DFT results

the elementary step cyclo[CH₂CH₂CH₂CH₂CH]* → cyclo[CH₂CH₂CH₂CHCH]* + H* on the W(110) surface was studied in rev-vdW-DF2 (remark: not checked against measurements), where its surface reaction energy ΔE, each adsorbate in its own cell equals -0.72 eV.
Within optB88-vdW//rev-vdW-DF2, the dissociation of adsorbed CH₂NH₂ into adsorbed CH₂ and NH₂ on Si-terminated C49 TiSi₂(021) (lattice parameters a < c < b) (remark: not checked against measurements) is found to have a surface reaction energy ΔE, each adsorbate in its own cell of -0.82 eV.
C6* chain scission to CCCC* and C2* on Ir(211) (chain-C6: a chain of bare carbon atoms) was studied in optB88-vdW//rev-vdW-DF2 (remark: not checked against measurements), where its surface reaction energy ΔE, each adsorbate in its own cell equals -0.79 eV.
The reaction SiH3* → SiH* + H2(g) (elimination from an adsorbed fragment; the group's H leaves with one of its own H atoms) at two bonded surface atoms (Si-SiH3 and Si-H) on Si(110) surface with all other surface sites capped by H (lateral cell area of 1.25 nm²) was studied in rev-vdW-DF2//r²SCAN+rVV10 (remark: not checked against measurements), where its energy change of reaction, final state = separated products equals 1.90 eV, its ΔE_rxn (adsorbed products, before desorption) equals 1.83 eV and its ΔE_des of the gaseous product equals 0.07 eV.